At the r2SCAN+rVV10 level, nordenskiöldine (CaSn(BO3)2) shows a lowest optical phonon frequency of 169 1/cm, a highest optical phonon frequency for q → 0 including the nonanalytic term of 1401 1/cm and a total width of the hyperbolic bands of 341 1/cm.
According to time-dependent LDA, Mo3B (Cmcm) has an energy of the dominant peak in the electron energy-loss spectrum from time-dependent DFT of 25.5 eV.
At the HSE level, GaSn2I5 (I4/mcm) shows a theoretical bandgap energy of 1.89 eV.
At the r2SCAN+rVV10 level, Na2GeSeCl2 (P21/m) shows an atomic volume of 22.6 Å3/atom.